{"formula": "SiTe2", "case": "In substituting for Si in a sheet, 8.33% In", "xc": "LDA", "remark": "doubtful: the k-mesh, or the interpolation on it, may be too coarse", "density of electronic states g(E) within roughly 0.4 eV on either side of the Fermi level [states/eV per atom]": 0.506}